Calculations on Sc2InN3 (space group Immm, No. 71) with GGA-PBEsol yield a VRH shear modulus G of 127.4 GPa, a Hill-averaged Young's modulus of 315.2 GPa, a VRH Poisson's ratio of 0.237, a longitudinal acoustic velocity (polycrystalline average) of 7.949 km s⁻¹ and a polycrystalline transverse sound velocity of 4.666 km s⁻¹. With SevenNet-0 (machine-learned potential), we obtain for Ba4Au (space group Pm-3m) a VRH shear modulus G of 6.53 GPa, a Hill-averaged Young's modulus of 17.74 GPa, an elastic stiffness constant C11 of 31.46 GPa, an elastic stiffness constant C12 of 15.78 GPa, an elastic stiffness constant C44 of 5.77 GPa and a VRH Poisson's ratio of 0.359. Calculations on iron palladium (space group I41/amd, No. 141) with PET-OMat-S (machine-learned potential) yield a VRH shear modulus G of 43.00 GPa, a Hill-averaged Young's modulus of 117.7 GPa, an elastic stiffness constant C11 of 173.8 GPa, an elastic stiffness constant C12 of 155.9 GPa, an elastic stiffness constant C13 of 120.3 GPa and an elastic stiffness constant C33 of 197.3 GPa. Calculations on CrCo3Ni (space group Cm, No. 8) with PET-OMat-S (machine-learned potential) yield a VRH shear modulus G of 110.6 GPa, a Hill-averaged Young's modulus of 266.1 GPa, a frequency of the highest optical mode at Γ in the computed cell of 251.8 cm⁻¹, a ΔE_mix vs. I4/m CrCo4 and I4/m CrNi4 of 9.515 meV/atom, a VRH Poisson's ratio of 0.203 and a longitudinal acoustic velocity (polycrystalline average) of 5.799 km s⁻¹. Calculations on Y2Zn2Al4SiGe (space group Amm2, No. 38) with PET-OMat-S (machine-learned potential) yield a VRH shear modulus G of 21.86 GPa, a Hill-averaged Young's modulus of 59.92 GPa, a VRH Poisson's ratio of 0.370, a longitudinal acoustic velocity (polycrystalline average) of 4.795 km s⁻¹, a polycrystalline transverse sound velocity of 2.175 km s⁻¹ and a Debye temperature from elastic constants of 275.6 K. With PET-MAD-S 1.6 (machine-learned potential), we obtain for SrAgLaIn (space group P4mm, No. 99) a VRH shear modulus G of 16.39 GPa, a Hill-averaged Young's modulus of 42.86 GPa, an elastic stiffness constant C11 of 48.05 GPa, an elastic stiffness constant C12 of 25.33 GPa, an elastic stiffness constant C13 of 32.96 GPa and an elastic stiffness constant C33 of 61.48 GPa. With HSE06, we obtain for Y2Ga3Al3 (space group Pmmm, No. 47) a VRH shear modulus G of 53.55 GPa, a Hill-averaged Young's modulus of 129.4 GPa, a VRH Poisson's ratio of 0.208, a longitudinal acoustic velocity (polycrystalline average) of 5.345 km s⁻¹, a polycrystalline transverse sound velocity of 3.246 km s⁻¹ and a Debye temperature from elastic constants of 399.4 K. With r²SCAN, we obtain for barium aluminum tantalate (space group Fm-3m, No. 225) a VRH shear modulus G of 106.2 GPa, a Hill-averaged Young's modulus of 265.9 GPa, an elastic stiffness constant C11 of 272.9 GPa, an elastic stiffness constant C12 of 131.8 GPa, an elastic stiffness constant C44 of 139.7 GPa and a frequency of the highest optical mode at Γ in the computed cell of 785.2 cm⁻¹. With SevenNet-0 (machine-learned potential), we obtain for Ge7C (space group Cm) (remark: doubtful: it relaxed to a cell whose proportions differ from the given one's by over 8%) a VRH shear modulus G of 18.23 GPa, a Hill-averaged Young's modulus of 49.19 GPa, a VRH Poisson's ratio of 0.349, a Vickers hardness HV from an empirical formula of 2.752 GPa, a longitudinal acoustic velocity (polycrystalline average) of 3.802 km s⁻¹ and a polycrystalline transverse sound velocity of 1.829 km s⁻¹. Calculations on LuAlNb2O8 (space group Cm) with GGA-PBEsol yield a VRH shear modulus G of 48.47 GPa, a Hill-averaged Young's modulus of 132.0 GPa, a VRH Poisson's ratio of 0.362, a longitudinal acoustic velocity (polycrystalline average) of 6.451 km s⁻¹ and a polycrystalline transverse sound velocity of 3.000 km s⁻¹. Calculations on HfZr2NbN4 (space group Pmm2, No. 25) with PET-OMat-S (machine-learned potential) yield a VRH shear modulus G of 136.2 GPa, a Hill-averaged Young's modulus of 345.8 GPa, a VRH Poisson's ratio of 0.270, a longitudinal acoustic velocity (polycrystalline average) of 6.912 km s⁻¹, a polycrystalline transverse sound velocity of 3.880 km s⁻¹ and a Debye temperature from elastic constants of 566.2 K. Calculations on zirconium diselenide (space group C2/m, No. 12) with r²SCAN yield a VRH shear modulus G of 29.83 GPa, a Hill-averaged Young's modulus of 73.13 GPa, a VRH Poisson's ratio of 0.226, a longitudinal acoustic velocity (polycrystalline average) of 4.000 km s⁻¹ and a polycrystalline transverse sound velocity of 2.380 km s⁻¹. Experiment gives CaF2 (Fm-3m) a Young's modulus of 96 GPa. Experiment gives CaF2 (cubic, Fm-3m) a shear modulus of 42 GPa (293 K, polycrystal average from single-crystal data). With GGA-PBEsol, we obtain for calcium fluoride (space group P42/mnm, No. 136) a VRH shear modulus G of 23.17 GPa, a Hill-averaged Young's modulus of 62.63 GPa, an elastic stiffness constant C11 of 77.12 GPa, an elastic stiffness constant C12 of 67.52 GPa and an elastic stiffness constant C13 of 53.53 GPa. Calculations on cristobalite-type boron phosphate (external pressure of 4 GPa) with PET-OMAD-S (machine-learned potential) yield a VRH shear modulus G of 62.66 GPa, a Hill-averaged Young's modulus of 144.4 GPa, an elastic stiffness constant C11 of 154.4 GPa, an elastic stiffness constant C12 of -26.46 GPa, an elastic stiffness constant C13 of 59.91 GPa and an elastic stiffness constant C33 of 176.6 GPa. Calculations on Ca3La3Al2GaSi3 (space group C2, No. 5) with PET-OMat-S (machine-learned potential) yield a VRH shear modulus G of 30.60 GPa, a Hill-averaged Young's modulus of 76.60 GPa, a frequency of the highest optical mode at Γ in the computed cell of 323.0 cm⁻¹, a ΔE_mix vs. Amm2 CaLaGaSi and Amm2 CaLaAlSi of 0.218 meV/atom, a VRH Poisson's ratio of 0.252 and a longitudinal acoustic velocity (polycrystalline average) of 4.873 km s⁻¹. Calculations on Cu2HfSe3 (space group P21/m, No. 11) with GGA-PBEsol yield a VRH shear modulus G of 24.99 GPa, a Hill-averaged Young's modulus of 62.87 GPa, a VRH Poisson's ratio of 0.258, a longitudinal acoustic velocity (polycrystalline average) of 3.216 km s⁻¹ and a polycrystalline transverse sound velocity of 1.837 km s⁻¹.